- Dy$_2$Te$_4$SO$_{14}$ (P$\bar{1}$, no. 2): r2SCAN meta-GGA formation energy -1.93 eV per atom